DFT results

We ran PBEsol on HSE06 geometries on Ru on Ge's site in rutile GeO2 [P42/mnm] (charge 0, spin 1, about D2h symmetry, nucleus: Ge with 6 O at 1.86 to 1.92 Å, 2.91 Å from the atom with the most spin, mean of 2 alike) (remark: the isotropic part lacks core polarization) and found that its ⁷³Ge isotropic HF parameter a is 4.58 MHz and its uniaxial part (A∥ − A_iso)/2 of the Ge-73 hyperfine tensor is 0.08 MHz. When the C–vacancy pair (v_Ge–C_Ge) in diamond-cubic Ge [Fd-3m, cubic] (at the measured lattice, charge -1, spin 1/2, about Cs symmetry, nucleus: Ge with 4 Ge at 2.44 to 2.46 Å, 5.8 Å from the atom with the most spin, mean of 2 alike) is calculated with HSE06 (remark: sensitive to the k-mesh; the isotropic part lacks core polarization), the ⁷³Ge isotropic HF parameter a is -2.36 MHz and the uniaxial part (A∥ − A_iso)/2 of the Ge-73 hyperfine tensor is -1.01 MHz. When a S-on-Si substitution in zinc blende SiGe (an ordered alloy, charge +1, spin 1/2, about Td symmetry, nucleus: Ge with 4 Si at 2.39 to 2.40 Å, 3.93 Å from the atom with the most spin, mean of 12 alike) is calculated with r²SCAN on HSE06 geometries (remark: the isotropic part lacks core polarization), the ⁷³Ge isotropic HF parameter a is -1.92 MHz and the uniaxial part (A∥ − A_iso)/2 of the Ge-73 hyperfine tensor is -0.10 MHz.